compound & symmetry & theory & remark & enthalpy of mixing ΔH_mix from the Fm-3m end members SrS and SrTe [meV/atom] \\
\hline
Sr4TeS3 & Pm-3m & HSE06+D3(BJ) & doubtful: it includes the strain energy of another functional's geometry & 89.98 \\